DFT results

The reaction O-H* + MoO2Cl2 → O-MoO2Cl* + HCl at a full inhibitor layer of trimethoxy(propyl)silane (bound by Si(nPr)(OMe)3 + H* → SiC5H13O2* + CH4O; 2.8 per nm²), less one molecule per cell, on OH-terminated amorphous SiO2 (4.1 OH nm⁻²) (surface cell area 1.45 nm², p = 10 Pa) was studied in transition-state theory on rev-vdW-DF2//r2SCAN+rVV10 (remark: not checked against measurements; one patch of a glass that a learned potential made; the slab has a lower form; with estimated vibrations), where its log10 of the net rate per site in s⁻¹, ignoring competing reactions (250 °C) equals -2.3, its log10 of the net rate per site in s⁻¹, ignoring competing reactions (400 °C) equals -1.9 and its log10 of the net rate per site in s⁻¹, ignoring competing reactions (550 °C) equals -1.6.

Within transition-state theory on ωB97M-V//r2SCAN+rVV10, the reaction [C2H3O2]* + Ru(tmm)(CO)3 → [C2H3O2]Ru(tmm)(CO)2* + CO (Ru(tmm)(CO)3 = tricarbonyl(trimethylenemethane)ruthenium) at a full inhibitor layer of acetic acid (bound by AcOH + NH2* → C2H3O2* + NH3; 4.3 per nm²) on a-Si3N4 with 4.3 NH2/nm² and 4.3 NH/nm² (surface cell area 1.16 nm², p = 10 Pa) (remark: not checked against measurements; an unconfirmed saddle; its edge-sharing tetrahedra may be unusually reactive; one patch of a glass that a learned potential made; the slab has a lower form; with estimated vibrations) is found to have a log10 of the net rate per site in s⁻¹, ignoring competing reactions (150 °C) of -14.9, a log10 of the net rate per site in s⁻¹, ignoring competing reactions (250 °C) of -12.1 and a log10 of the net rate per site in s⁻¹, ignoring competing reactions (350 °C) of -10.2.